First-principles data

orthorhombic Ag₃Cu₃Ti₄ (Amm2, #38) / PBEsol (remark: not the ground state; doubtful: the cell and its end members may not have kept one structure) / mixing energy relative to Ti₂Cu₃ and Ti₂Ag₃ in the I4/mmm structure: 49.55 meV per atom
orthorhombic AgCu₅Ti₄ (Cmmm, #65) / r2SCAN (remark: doubtful: the cell and its end members may not have kept one structure) / mixing energy relative to Ti₂Cu₃ and Ti₂Ag₃ in the I4/mmm structure: 39.73 meV per atom